Task: estimate the r2SCAN result for Ru (P63/mmc) (in uniaxial strain normal to (10-10), lateral lattice held) (remark: past the first instability in r2SCAN).
Answer: length of the most stretched Ru–Ru bond at 15% tensile strain 3.014 Å, length of the most stretched Ru–Ru bond at 18% tensile strain 3.076 Å, length of the most stretched Ru–Ru bond at 19.4% tensile strain 3.107 Å, length of the most stretched Ru–Ru bond at 21% tensile strain 3.140 Å and length of the most stretched Ru–Ru bond at 24% tensile strain 3.203 Å

Q: What does r2SCAN give for RuAl (Pm-3m) (compression ∥ [100], all other σ_ij = 0) (remark: the structure may change to another form before the highest stress; past the first instability in r2SCAN)?
A: The d(Ru–Ru) of the most stretched bond at a compressive strain of 19.5% is 3.254 Å, the d(Ru–Ru) of the most stretched bond at a compressive strain of 20% is 3.273 Å, the d(Ru–Ru) of the most stretched bond at a compressive strain of 22% is 3.337 Å, the d(Ru–Ru) of the most stretched bond at a compressive strain of 24% is 3.394 Å, the d(Ru–Ru) of the most stretched bond at a compressive strain of 26% is 3.448 Å and the d(Ru–Ru) of the most stretched bond at a compressive strain of 28% is 3.493 Å.